Pt<sub>4</sub>S<sub>6</sub>TeSe [#8] by r²SCAN+D3(BJ) => Pt<sub>2</sub>S<sub>3</sub>Se–Pt<sub>2</sub>S<sub>3</sub>Te mixing energy (Pm endmembers as reference) 1.124 meV per atom